R-stacked bilayer H-MoTe<sub>2</sub> along the AbA BcB → AbA CaC sliding path, -1% in-plane biaxial strain, sites labeled bottom to top, uppercase for anions and lowercase for cations; DFT-LDA (remark: not checked against measurements); shear DW energy (FK model): 1.062 eV/nm; energy per unit length of a tensile strain soliton (FK model): 1.682 eV/nm; tensile DW width (FK model): 5.14 nm